r²SCAN run on monoclinic BaCuSn [C2/m], (010)-oriented surface, 4.4 Å film finished: mean distance to the nearest neighbour = 2.762 Å, distance between the film's outermost nuclei = 3.014 Å
r²SCAN run on tetragonal La2IrRhB2N2 [P-4m2], (001)-oriented surface, 22.5 Å film finished: mean distance to the nearest neighbour = 1.935 Å, distance between the film's outermost nuclei = 20.13 Å, shortest distance between two atoms = 1.454 Å
GGA-PBEsol run on orthorhombic IrAgGe2 [Pmn21], (100)-oriented surface, 7.4 Å film finished: mean distance to the nearest neighbour = 2.455 Å, distance between the film's outermost nuclei = 6.499 Å, shortest distance between two atoms = 2.368 Å
r2SCAN+D3(BJ) run on monoclinic TiMoSe4 [Cm], ultrathin sheet, 2 layers finished: mean distance to the nearest neighbour = 2.529 Å, height between the outermost atoms = 9.658 Å, mean spacing of the layers = 6.348 Å
GGA-PBEsol run on HfAu2Zn, film with its surfaces parallel to the (110) planes, about 9 Å thick, with Mn for the outermost Hf finished: mean distance to the nearest neighbour = 2.732 Å, height between the outermost atoms = 6.718 Å, distance from a replaced site to the nearest atom of the rest of the film = 2.727 Å
r²SCAN run on tetragonal ScHfIr2 [P4/mmm], (110)-oriented surface, 4.4 Å film finished: mean distance to the nearest neighbour = 2.692 Å, distance between the film's outermost nuclei = 2.350 Å, shortest distance between two atoms = 2.664 Å
GGA-PBEsol run on Cu2Al, film with its surfaces parallel to the (001) planes, about 11 Å thick, with Sn for the outermost Al finished: mean distance to the nearest neighbour = 2.534 Å, height between the outermost atoms = 10.22 Å, distance from a replaced site to the nearest atom of the rest of the film = 2.657 Å
HSE run on orthorhombic KTlSe3 [Cmc21], (110)-oriented surface, 6.0 Å film finished: mean distance to the nearest neighbour = 2.690 Å, distance between the film's outermost nuclei = 5.887 Å, shortest distance between two atoms = 2.358 Å
GGA-PBEsol run on ScZr2N3, (10-10) film, about 11 Å thick ({211} on the underlying cubic axes), with P for the outermost N finished: mean distance to the nearest neighbour = 2.232 Å, height between the outermost atoms = 11.29 Å, distance from a replaced site to the nearest atom of the rest of the film = 2.581 Å
HSE run on orthorhombic Zn2SnSiN4 [Pmn21], (110)-oriented surface, 8.4 Å film finished: mean distance to the nearest neighbour = 1.825 Å, distance between the film's outermost nuclei = 7.399 Å, shortest distance between two atoms = 1.665 Å
GGA-PBEsol run on monoclinic CsLiCd3O4 [Cm], (010)-oriented surface, 7.5 Å film finished: mean distance to the nearest neighbour = 2.122 Å, distance between the film's outermost nuclei = 6.190 Å, shortest distance between two atoms = 1.865 Å
r²SCAN run on tetragonal LaPtInGa2 [P4/nmm], (100)-oriented surface, 4.4 Å film finished: mean distance to the nearest neighbour = 2.710 Å, distance between the film's outermost nuclei = 3.173 Å, shortest distance between two atoms = 2.547 Å
r²SCAN run on tetragonal hafnium monosulfide [I41md], (110)-oriented surface, 8.3 Å film finished: mean distance to the nearest neighbour = 2.545 Å, distance between the film's outermost nuclei = 7.480 Å, shortest distance between two atoms = 2.469 Å
r²SCAN run on orthorhombic CaAuIn [Pnma], (100)-oriented surface, 3.6 Å film finished: mean distance to the nearest neighbour = 2.871 Å, distance between the film's outermost nuclei = 2.508 Å, shortest distance between two atoms = 2.831 Å
r²SCAN run on Rh8Sn [I4/mmm], (001) surface, 3.8 Å film finished: mean distance to the nearest neighbour = 2.581 Å, distance between the film's outermost nuclei = 2.559 Å, shortest distance between two atoms = 2.527 Å
GGA-PBEsol run on RhNi [I41/amd], (100) surface, 5.4 Å film finished: mean distance to the nearest neighbour = 2.503 Å, distance between the film's outermost nuclei = 3.525 Å, shortest distance between two atoms = 2.487 Å
r²SCAN run on orthorhombic PtSbSe [Pmn21], (100)-oriented surface, 10.2 Å film finished: mean distance to the nearest neighbour = 2.525 Å, distance between the film's outermost nuclei = 8.146 Å, shortest distance between two atoms = 2.454 Å
r²SCAN run on tetragonal LaAu2ZnAl [I-4m2], (100)-oriented surface, 4.2 Å film finished: mean distance to the nearest neighbour = 2.678 Å, distance between the film's outermost nuclei = 2.303 Å, shortest distance between two atoms = 2.561 Å
r²SCAN run on tetragonal TiVO4 [I41md], (100)-oriented surface, 9.7 Å film finished: mean distance to the nearest neighbour = 1.843 Å, distance between the film's outermost nuclei = 9.121 Å, shortest distance between two atoms = 1.647 Å
GGA-PBEsol run on Ca3Mg2Zn2, film with its surfaces parallel to the (100) planes, about 11 Å thick (on the ordered crystal's own axes), with Cd for the outermost Mg finished: mean distance to the nearest neighbour = 2.828 Å, height between the outermost atoms = 8.631 Å, distance from a replaced site to the nearest atom of the rest of the film = 2.744 Å
r²SCAN run on orthorhombic ScSbTe3 [Pnma], (010)-oriented surface, 6.3 Å film finished: mean distance to the nearest neighbour = 2.746 Å, distance between the film's outermost nuclei = 4.788 Å, shortest distance between two atoms = 2.638 Å
r²SCAN run on orthorhombic TaMoSi [Pnma], (001)-oriented surface, 8.0 Å film finished: mean distance to the nearest neighbour = 2.529 Å, distance between the film's outermost nuclei = 6.423 Å, shortest distance between two atoms = 2.459 Å
HSE06+D3 run on trigonal CdAt2 [P-3m1], ultrathin sheet, 3 layers finished: mean distance to the nearest neighbour = 3.087 Å, height between the outermost atoms = 18.05 Å, mean spacing of the layers = 7.243 Å
r²SCAN run on rhombohedral Ti2VMo2 [R-3m], (0001)-oriented surface, 18.0 Å film finished: mean distance to the nearest neighbour = 2.608 Å, distance between the film's outermost nuclei = 16.84 Å, shortest distance between two atoms = 2.511 Å